With PBE+D3(BJ), we obtain for Cl substituting for Se (site 2 of 3) in Ga4TeSe3 in P3m1 (1 in 12) an a-axis length of 3.872 Å, a lattice parameter c of 16.08 Å, an average distance from the dopant site to its 3 nearest neighbors of 2.594 Å and a ΔV/V (per-atom volumes) of 0.113 %. Calculations on SrCa5 (100) in No. 12 (slab thickness = 13.0 Å) with DFT-PBEsol (remark: doubtful: it includes the strain energy of another functional's geometry) yield a γ_surf of 0.60 J/m2.